Computed values

Formula  Case  Theory  Remark  C_Q(¹⁷O) [MHz]
a-InGaZnO4 (cooling rate 270 K/ps)  O atom (bonded to 1 In and 2 Ga; 2.79 Å from the defect) at an O vacancy holding one H (charge +1; as H on metal; the missing O was bonded to 2 In and 1 Ga; nearest metals Ga at 1.9 Å, In at 2.1 Å, In at 2.5 Å, Ga at 3.5 Å and In at 3.5 Å)  LAK on r2SCAN geometries  such values missed their lab check; a learned potential made the glass  5.89